Relaxed structures from a DFT study of the etch step *TiI2 + *I → TiI3(g) (the Ti is an adatom, and takes I from the terrace) on Ti(0001) with 3.4 I per nm² on its terrace

They can include metastable forms and reference structures, such as a clean host or a free molecule. Learned potentials proposed many of the starting structures, and made any amorphous part.

A slab (I6Ti65, net moment 11.4 μB), relaxed in r2SCAN+rVV10 with the first 32 atoms held:
71
Lattice="11.7103 0 0 -5.8552 10.1414 0 0 0 22.5" pbc="T T F"
Ti 0 1.69 6
Ti 2.928 1.69 6
Ti 5.855 1.69 6
Ti 8.783 1.69 6
Ti -1.464 4.226 6
Ti 1.464 4.226 6
Ti 4.391 4.226 6
Ti 7.319 4.226 6
Ti -2.928 6.761 6
Ti 0 6.761 6
Ti 2.928 6.761 6
Ti 5.855 6.761 6
Ti -4.391 9.296 6
Ti -1.464 9.296 6
Ti 1.464 9.296 6
Ti 4.391 9.296 6
Ti 1.464 0.845 8.313
Ti 4.391 0.845 8.313
Ti 7.319 0.845 8.313
Ti 10.246 0.845 8.313
Ti 0 3.381 8.313
Ti 2.928 3.381 8.313
Ti 5.855 3.381 8.313
Ti 8.783 3.381 8.313
Ti -1.464 5.916 8.313
Ti 1.464 5.916 8.313
Ti 4.391 5.916 8.313
Ti 7.319 5.916 8.313
Ti -2.928 8.451 8.313
Ti 0 8.451 8.313
Ti 2.928 8.451 8.313
Ti 5.855 8.451 8.313
Ti 2.939 1.593 10.601
Ti 1.366 4.296 10.565
Ti 4.6 4.293 10.627
Ti 5.819 6.754 10.624
Ti 8.919 1.667 10.737
Ti 5.735 1.768 10.729
Ti 1.468 9.196 10.682
Ti 0.062 1.725 10.754
Ti 7.379 4.032 10.834
Ti -1.526 4.286 10.829
Ti -0.082 6.736 10.807
Ti 2.913 6.695 10.801
Ti -4.428 9.328 10.786
Ti 4.345 9.256 10.798
Ti -1.431 9.409 10.826
Ti -2.908 6.843 10.859
Ti 2.952 3.477 12.458
Ti 7.258 0.836 12.734
Ti 7.183 5.851 12.835
Ti 0.116 3.416 12.92
Ti 5.906 8.272 12.881
Ti 0.009 8.493 12.923
Ti 10.477 0.779 13.023
Ti 1.623 1.004 12.968
Ti 1.424 5.818 12.993
Ti 4.354 5.852 12.994
Ti 4.368 1.08 13.103
Ti 8.887 3.144 13.051
Ti 2.873 8.419 13.07
Ti -2.957 8.602 13.089
Ti -1.538 5.842 13.174
Ti 5.771 3.407 13.251
Ti 2.856 3.693 14.751
I 8.647 0.448 15.154
I 8.033 4.669 15.237
I -5.007 9.617 15.2
I -1.278 7.796 15.32
I 2.915 6.511 15.409
I 4.892 2.069 15.788

A slab (I6Ti65, net moment 9.5 μB), relaxed in r2SCAN+rVV10 with the first 32 atoms held:
71
Lattice="11.7103 0 0 -5.8552 10.1414 0 0 0 22.5" pbc="T T F"
Ti 0 1.69 6
Ti 2.928 1.69 6
Ti 5.855 1.69 6
Ti 8.783 1.69 6
Ti -1.464 4.226 6
Ti 1.464 4.226 6
Ti 4.391 4.226 6
Ti 7.319 4.226 6
Ti -2.928 6.761 6
Ti 0 6.761 6
Ti 2.928 6.761 6
Ti 5.855 6.761 6
Ti -4.391 9.296 6
Ti -1.464 9.296 6
Ti 1.464 9.296 6
Ti 4.391 9.296 6
Ti 1.464 0.845 8.313
Ti 4.391 0.845 8.313
Ti 7.319 0.845 8.313
Ti 10.246 0.845 8.313
Ti 0 3.381 8.313
Ti 2.928 3.381 8.313
Ti 5.855 3.381 8.313
Ti 8.783 3.381 8.313
Ti -1.464 5.916 8.313
Ti 1.464 5.916 8.313
Ti 4.391 5.916 8.313
Ti 7.319 5.916 8.313
Ti -2.928 8.451 8.313
Ti 0 8.451 8.313
Ti 2.928 8.451 8.313
Ti 5.855 8.451 8.313
Ti 5.813 1.589 10.588
Ti 4.267 4.272 10.581
Ti 4.338 9.275 10.623
Ti 1.441 4.222 10.729
Ti 7.514 4.345 10.713
Ti -3.03 6.841 10.716
Ti 3.063 6.813 10.716
Ti 0.08 1.723 10.818
Ti 8.648 1.763 10.751
Ti -1.452 4.098 10.793
Ti 5.904 6.605 10.765
Ti 0.041 6.794 10.782
Ti -1.377 9.249 10.768
Ti -4.393 9.39 10.809
Ti 2.928 1.654 10.858
Ti 1.49 9.269 10.854
Ti 5.884 3.393 12.495
Ti 10.205 0.77 12.777
Ti -1.559 5.933 12.799
Ti 5.748 8.414 12.815
Ti 1.664 5.95 12.863
Ti -2.839 8.495 12.925
Ti 4.466 0.842 12.991
Ti 7.185 0.938 13.01
Ti 3.043 3.409 12.966
Ti 0.107 3.496 13.043
Ti 4.485 5.754 12.956
Ti 2.975 8.415 13.021
Ti 8.738 3.338 13.176
Ti 7.35 5.86 13.218
Ti 0.036 8.393 13.169
Ti 1.446 0.877 13.274
Ti 5.684 3.27 14.771
I 0.036 5.847 15.136
I -0.736 1.897 15.222
I -4.485 8.453 15.205
I 1.652 9.481 15.354
I 3.333 1.907 15.48
I 7.917 4.522 15.79

A slab (I6Ti65, net moment 10.7 μB), relaxed in r2SCAN+rVV10 with the first 32 atoms held:
71
Lattice="11.7103 0 0 -5.8552 10.1414 0 0 0 22.5" pbc="T T F"
Ti 0 1.69 6
Ti 2.928 1.69 6
Ti 5.855 1.69 6
Ti 8.783 1.69 6
Ti -1.464 4.226 6
Ti 1.464 4.226 6
Ti 4.391 4.226 6
Ti 7.319 4.226 6
Ti -2.928 6.761 6
Ti 0 6.761 6
Ti 2.928 6.761 6
Ti 5.855 6.761 6
Ti -4.391 9.296 6
Ti -1.464 9.296 6
Ti 1.464 9.296 6
Ti 4.391 9.296 6
Ti 1.464 0.845 8.313
Ti 4.391 0.845 8.313
Ti 7.319 0.845 8.313
Ti 10.246 0.845 8.313
Ti 0 3.381 8.313
Ti 2.928 3.381 8.313
Ti 5.855 3.381 8.313
Ti 8.783 3.381 8.313
Ti -1.464 5.916 8.313
Ti 1.464 5.916 8.313
Ti 4.391 5.916 8.313
Ti 7.319 5.916 8.313
Ti -2.928 8.451 8.313
Ti 0 8.451 8.313
Ti 2.928 8.451 8.313
Ti 5.855 8.451 8.313
Ti 5.871 1.523 10.58
Ti 4.251 4.279 10.615
Ti 7.481 4.254 10.598
Ti 5.886 6.608 10.645
Ti -0.06 1.685 10.731
Ti -4.398 9.291 10.747
Ti 1.551 9.28 10.741
Ti 8.802 1.734 10.778
Ti 3.044 1.814 10.771
Ti 1.493 4.135 10.768
Ti -1.464 4.322 10.822
Ti -0.058 6.745 10.762
Ti 2.97 6.808 10.806
Ti 4.337 9.259 10.822
Ti -1.59 9.401 10.809
Ti -2.92 6.875 10.889
Ti 5.893 3.397 12.452
Ti 5.88 8.241 12.823
Ti -0.014 8.578 12.849
Ti 7.241 0.94 12.917
Ti 1.558 0.977 12.868
Ti -0.001 3.376 12.898
Ti 1.393 5.892 12.904
Ti 4.521 5.87 12.945
Ti 8.759 3.322 13.02
Ti 7.268 5.812 12.956
Ti 10.301 0.793 13.05
Ti 4.481 1.082 13.067
Ti -3.006 8.6 13.148
Ti 3.062 3.508 13.232
Ti -1.502 5.958 13.172
Ti 2.836 8.368 13.167
Ti 6.014 3.388 14.751
I -5.078 9.609 15.138
I 8.576 0.221 15.296
I 2.92 6.121 15.252
I -1.175 7.949 15.311
I 8.428 4.775 15.465
I 3.709 2.083 15.712

A slab (I3Ti64, net moment 3.7 μB), relaxed in r2SCAN+rVV10 with the first 32 atoms held:
67
Lattice="11.7103 0 0 -5.8552 10.1414 0 0 0 22.5" pbc="T T F"
Ti 0 1.69 6
Ti 2.928 1.69 6
Ti 5.855 1.69 6
Ti 8.783 1.69 6
Ti -1.464 4.226 6
Ti 1.464 4.226 6
Ti 4.391 4.226 6
Ti 7.319 4.226 6
Ti -2.928 6.761 6
Ti 0 6.761 6
Ti 2.928 6.761 6
Ti 5.855 6.761 6
Ti -4.391 9.296 6
Ti -1.464 9.296 6
Ti 1.464 9.296 6
Ti 4.391 9.296 6
Ti 1.464 0.845 8.313
Ti 4.391 0.845 8.313
Ti 7.319 0.845 8.313
Ti 10.246 0.845 8.313
Ti 0 3.381 8.313
Ti 2.928 3.381 8.313
Ti 5.855 3.381 8.313
Ti 8.783 3.381 8.313
Ti -1.464 5.916 8.313
Ti 1.464 5.916 8.313
Ti 4.391 5.916 8.313
Ti 7.319 5.916 8.313
Ti -2.928 8.451 8.313
Ti 0 8.451 8.313
Ti 2.928 8.451 8.313
Ti 5.855 8.451 8.313
Ti 2.914 1.697 10.722
Ti 5.863 1.704 10.747
Ti 1.461 4.225 10.735
Ti -1.474 4.25 10.743
Ti 5.85 6.748 10.716
Ti 1.449 9.304 10.726
Ti -0.014 1.67 10.783
Ti 8.814 1.682 10.762
Ti 4.397 4.23 10.771
Ti 7.32 4.21 10.757
Ti -2.917 6.778 10.784
Ti 0.015 6.758 10.814
Ti 2.935 6.754 10.807
Ti -4.363 9.287 10.772
Ti -1.472 9.291 10.77
Ti 4.379 9.303 10.796
Ti 4.384 0.881 12.914
Ti 7.323 0.855 12.927
Ti -0.008 3.398 12.916
Ti 2.922 3.373 12.919
Ti 8.788 3.374 12.942
Ti 7.303 5.911 12.915
Ti 5.874 8.395 12.941
Ti 1.507 0.87 12.979
Ti 10.221 0.858 13.044
Ti 5.859 3.377 12.967
Ti 1.481 5.844 13.025
Ti -1.477 5.871 13.013
Ti 4.445 5.918 13.012
Ti -2.928 8.468 13.038
Ti 0.025 8.51 12.98
Ti 2.85 8.468 12.997
I 2.956 6.754 15.321
I -1.403 7.593 15.302
I -5.777 10.072 15.272

A slab (I6Ti65, net moment 9.7 μB), relaxed in r2SCAN+rVV10 with the first 32 atoms held:
71
Lattice="11.7103 0 0 -5.8552 10.1414 0 0 0 22.5" pbc="T T F"
Ti 0 1.69 6
Ti 2.928 1.69 6
Ti 5.855 1.69 6
Ti 8.783 1.69 6
Ti -1.464 4.226 6
Ti 1.464 4.226 6
Ti 4.391 4.226 6
Ti 7.319 4.226 6
Ti -2.928 6.761 6
Ti 0 6.761 6
Ti 2.928 6.761 6
Ti 5.855 6.761 6
Ti -4.391 9.296 6
Ti -1.464 9.296 6
Ti 1.464 9.296 6
Ti 4.391 9.296 6
Ti 1.464 0.845 8.313
Ti 4.391 0.845 8.313
Ti 7.319 0.845 8.313
Ti 10.246 0.845 8.313
Ti 0 3.381 8.313
Ti 2.928 3.381 8.313
Ti 5.855 3.381 8.313
Ti 8.783 3.381 8.313
Ti -1.464 5.916 8.313
Ti 1.464 5.916 8.313
Ti 4.391 5.916 8.313
Ti 7.319 5.916 8.313
Ti -2.928 8.451 8.313
Ti 0 8.451 8.313
Ti 2.928 8.451 8.313
Ti 5.855 8.451 8.313
Ti 2.913 1.525 10.65
Ti 1.333 4.295 10.629
Ti 4.486 4.283 10.551
Ti 8.695 1.712 10.715
Ti 0.029 6.791 10.706
Ti 4.343 9.218 10.702
Ti -1.402 9.326 10.691
Ti 0.134 1.75 10.762
Ti 5.808 1.734 10.793
Ti -1.428 4.101 10.815
Ti 7.359 4.301 10.811
Ti -2.938 6.744 10.824
Ti 2.93 6.714 10.801
Ti 5.926 6.749 10.79
Ti 1.491 9.316 10.8
Ti -4.485 9.37 10.805
Ti 2.958 3.389 12.472
Ti 10.274 0.862 12.774
Ti -1.359 5.87 12.929
Ti -0.052 8.414 12.891
Ti 5.74 8.477 12.925
Ti -2.878 8.57 12.889
Ti 4.331 0.873 12.997
Ti 8.766 3.301 12.962
Ti 5.751 3.456 12.956
Ti 1.443 5.826 12.993
Ti 4.391 5.795 12.955
Ti 7.228 0.872 13.067
Ti 2.894 8.362 13.079
Ti 1.5 0.927 13.229
Ti 0.151 3.319 13.154
Ti 7.306 5.951 13.195
Ti 3.203 3.543 14.726
I 9.005 0.143 15.208
I -4.426 8.301 15.244
I -2.606 4.831 15.288
I 5.457 1.936 15.43
I 2.918 6.302 15.423
I 0.897 2.272 15.778

A slab (I6Ti65, net moment 9.4 μB), relaxed in r2SCAN+rVV10 with the first 32 atoms held:
71
Lattice="11.7103 0 0 -5.8552 10.1414 0 0 0 22.5" pbc="T T F"
Ti 0 1.69 6
Ti 2.928 1.69 6
Ti 5.855 1.69 6
Ti 8.783 1.69 6
Ti -1.464 4.226 6
Ti 1.464 4.226 6
Ti 4.391 4.226 6
Ti 7.319 4.226 6
Ti -2.928 6.761 6
Ti 0 6.761 6
Ti 2.928 6.761 6
Ti 5.855 6.761 6
Ti -4.391 9.296 6
Ti -1.464 9.296 6
Ti 1.464 9.296 6
Ti 4.391 9.296 6
Ti 1.464 0.845 8.313
Ti 4.391 0.845 8.313
Ti 7.319 0.845 8.313
Ti 10.246 0.845 8.313
Ti 0 3.381 8.313
Ti 2.928 3.381 8.313
Ti 5.855 3.381 8.313
Ti 8.783 3.381 8.313
Ti -1.464 5.916 8.313
Ti 1.464 5.916 8.313
Ti 4.391 5.916 8.313
Ti 7.319 5.916 8.313
Ti -2.928 8.451 8.313
Ti 0 8.451 8.313
Ti 2.928 8.451 8.313
Ti 5.855 8.451 8.313
Ti 1.461 4.08 10.585
Ti -0.115 6.819 10.594
Ti 5.859 1.668 10.661
Ti -1.434 4.253 10.719
Ti 3.113 6.851 10.667
Ti 1.482 9.173 10.746
Ti 4.287 9.363 10.719
Ti 0.015 1.633 10.832
Ti 2.976 1.738 10.794
Ti 8.832 1.744 10.789
Ti 7.402 4.249 10.793
Ti 4.278 4.299 10.766
Ti 5.86 6.619 10.775
Ti -2.973 6.817 10.812
Ti -1.415 9.298 10.795
Ti -4.31 9.351 10.803
Ti 1.469 5.902 12.458
Ti 5.792 3.351 12.832
Ti 5.789 8.443 12.784
Ti 7.306 0.788 12.893
Ti 4.447 0.877 12.912
Ti 10.261 0.788 13.021
Ti -0.03 3.476 12.95
Ti 2.881 3.508 13.012
Ti -1.426 5.87 12.959
Ti 7.352 5.959 13.031
Ti 0.09 8.378 13.003
Ti 1.562 0.916 13.111
Ti 8.872 3.403 13.07
Ti 2.892 8.341 13.115
Ti -2.842 8.514 13.106
Ti 4.309 5.931 13.261
Ti 1.182 5.761 14.728
I 8.736 1.539 15.299
I 6.182 4.738 15.265
I -4.691 9.151 15.252
I 1.403 2.974 15.428
I -1.131 7.377 15.405
I 3.265 7.32 15.789

A slab (I6Ti65, net moment 8.4 μB), relaxed in r2SCAN+rVV10 with the first 32 atoms held:
71
Lattice="11.7103 0 0 -5.8552 10.1414 0 0 0 22.5" pbc="T T F"
Ti 0 1.69 6
Ti 2.928 1.69 6
Ti 5.855 1.69 6
Ti 8.783 1.69 6
Ti -1.464 4.226 6
Ti 1.464 4.226 6
Ti 4.391 4.226 6
Ti 7.319 4.226 6
Ti -2.928 6.761 6
Ti 0 6.761 6
Ti 2.928 6.761 6
Ti 5.855 6.761 6
Ti -4.391 9.296 6
Ti -1.464 9.296 6
Ti 1.464 9.296 6
Ti 4.391 9.296 6
Ti 1.464 0.845 8.313
Ti 4.391 0.845 8.313
Ti 7.319 0.845 8.313
Ti 10.246 0.845 8.313
Ti 0 3.381 8.313
Ti 2.928 3.381 8.313
Ti 5.855 3.381 8.313
Ti 8.783 3.381 8.313
Ti -1.464 5.916 8.313
Ti 1.464 5.916 8.313
Ti 4.391 5.916 8.313
Ti 7.319 5.916 8.313
Ti -2.928 8.451 8.313
Ti 0 8.451 8.313
Ti 2.928 8.451 8.313
Ti 5.855 8.451 8.313
Ti 2.949 1.589 10.625
Ti 1.367 4.259 10.623
Ti 4.47 4.295 10.626
Ti 8.769 1.665 10.666
Ti -4.412 9.341 10.749
Ti 1.493 9.292 10.665
Ti 4.376 9.325 10.665
Ti 5.774 1.674 10.82
Ti 0.023 1.767 10.822
Ti 7.292 4.183 10.751
Ti -1.457 4.252 10.821
Ti 2.987 6.701 10.822
Ti 5.875 6.741 10.82
Ti 0.051 6.757 10.752
Ti -1.488 9.293 10.821
Ti -2.925 6.761 10.868
Ti 2.929 3.381 12.533
Ti 7.315 0.822 12.904
Ti 10.232 0.859 12.913
Ti 8.778 3.234 12.863
Ti 0.128 8.518 12.863
Ti 2.949 8.457 12.909
Ti 5.732 8.53 12.859
Ti 1.515 0.956 13.022
Ti 5.733 3.367 13.027
Ti 1.541 5.815 13.022
Ti 4.291 0.867 13.141
Ti 0.072 3.458 13.136
Ti 4.43 5.818 13.144
Ti 7.351 5.768 13.077
Ti -1.349 6.012 13.082
Ti -3.069 8.5 13.078
Ti 2.925 3.382 14.748
I -2.555 4.559 15.248
I 6.68 7.533 15.242
I -1.21 8.189 15.247
I 0.618 1.957 15.598
I 5.306 2.095 15.604
I 2.849 6.089 15.601
